{"compound": "wurtzite aluminum nitride", "space_group": "P6_3mc, #186", "method": "DFT-r2SCAN", "hydrostatic piezoelectric coefficient [pC/N]": 0.9, "least principal strain coefficient in a field along the polar axis [pC/N]": -2.1, "largest piezoelectric shear coefficient [pC/N]": 6.0, "largest coupling of a shear thickness vibration [%]": 6.2, "sensing figure of a clamped film [GV/m]": 11.6}